Simulation summary

At the transition-state theory on ωB97M-V//r2SCAN+rVV10 level, (cyclopentadienyl)tris(dimethylamido)hafnium adsorbed on SiOCH, modeled as methylated amorphous SiO$_{2}$ with 2.8 Si-CH$_{3}$ and 1.4 OH per nm² (1.45 nm² of surface per supercell) (remark: not checked against measurements; one patch of a glass that a learned potential made; the slab may have a lower form) shows a Arrhenius activation energy of molecular desorption (250 °C) of 0.95 eV, a log10 of the rate constant of molecular desorption in s⁻¹ (150 °C) of 8.3, a log10 of the rate constant of molecular desorption in s⁻¹ (250 °C) of 10.5, a log10 of the rate constant of molecular desorption in s⁻¹ (350 °C) of 11.9 and a log10 of the rate constant of molecular desorption in s⁻¹ (450 °C) of 13.0.